Calculated properties

At the PET-OMAD-S (machine-learned potential) level, monoclinic OSe<sub>4</sub>Sn<sub>5</sub> [C2/m] (pressurized to 3 GPa) shows a volume of 22.7 Å³ per atom. According to BLYP, tetragonal CoTa [P4/nmm] (remark: doubtful) has a formation energy of -0.12 eV per atom.